{"compound": "Ag3Zn7Al2", "space_group": "P2/m", "method": "r²SCAN", "ε′(633 nm)": -29, "ε″(633 nm)": 30}
{"compound": "PdSrBaSi3", "space_group": "Fmmm", "method": "r²SCAN", "ε′(633 nm)": 1.6, "ε″(633 nm)": 8.1}
{"compound": "Ba2Pd5Sn4", "space_group": "Fmmm", "method": "r²SCAN", "ε′(633 nm)": -1.4, "ε″(633 nm)": 11}
{"compound": "NiMnSi", "space_group": "P-62m", "method": "r²SCAN", "ε′(633 nm)": 3.8, "ε″(633 nm)": 16}